According to HSE06, Mg<sub>4</sub>Ba<sub>4</sub>AsP<sub>3</sub>O<sub>2</sub> [Amm2, orthorhombic] has a calculated bandgap of 1.00 eV. According to PET-OMat-S (machine-learned potential), Te substituting for Se (next to 3 Cd and 3 Mg) in MgCd2SSe2 [P3m1] (1 in 18) has an energy of substitution of 0.82 eV. According to r²SCAN+rVV10, a (110)-oriented AuPd<sub>3</sub>Cr surface [C2/c, monoclinic] (8.6 Å film) (remark: not the ground state) has a WF of 4.90 eV. According to MACE-MPA-0 (machine-learned potential), Ga<sub>5</sub>Ni<sub>4</sub>Ru [P4/mmm, tetragonal] has a lowest optical phonon frequency at Γ (imaginary shown as negative) of 59.56 cm⁻¹. At the r²SCAN level, Mg7Sb [Fm-3m] shows a DOS near E<sub>F</sub> (about ±0.4 eV) of 0.366 states/eV per atom. According to HSE06, ordered Cd<sub>0.75</sub>Hg<sub>0.25</sub>S [Pmn2<sub>1</sub>, orthorhombic] has a V/N of 25.7 Å³/atom. At the PBEsol level, a two-dimensional (2D) nanosheet of ordered Sn<sub>0.5</sub>Ge<sub>0.5</sub>Se shows an electron affinity (EA) of 3.50 eV. At the TASK level, a Hg<sub>Al</sub> center in ordered Sc<sub>0.5</sub>Al<sub>0.5</sub>N [Pmc2<sub>1</sub>, orthorhombic] (1 in 8) shows a total magnetic moment per cell of 0.921 Bohr magnetons and a largest atomic spin magnetic moment of 0.195 Bohr magnetons. At the PBEsol level, Ru2Cu3Al5 [C2/m] shows a V/N of 13.9 Å³/atom. At the HSE06 level, a (10-10)-oriented Au<sub>4</sub>MgCa<sub>2</sub>Sr surface [R-3m, rhombohedral] (5.7 Å film) (remark: doubtful) shows a DOS near E<sub>F</sub> (about ±0.2 eV) of 0.512 states/eV per atom. At the PBEsol level, a (100)-oriented W<sub>5</sub>Ta surface [C2/m, monoclinic] (19.0 Å film) shows a WF of 4.31 eV. According to vdW-DF3-opt2, a (311)-oriented CaF<sub>2</sub> surface [Fm-3m, cubic] (16.3 Å film) (remark: doubtful: it includes the strain energy of another functional's geometry) has a surface energy σ of 1.11 J m⁻². Measurements on CaF2 (Fm-3m) find a surface energy of 0.45 J/m² (298 K).